[HSE06-D3(BJ) on r2SCAN+rVV10 geometries] parallel bilayer of InSe in AbbA AbbA stacking, under a vertical pressure of 8 GPa, sites lettered from the bottom, anions in capitals (remark: not checked against measurements; sensitive to the layer spacing, which this method didn't relax): energy (enthalpy) relative to AbbA BccB stacking = 670.47 meV per unit cell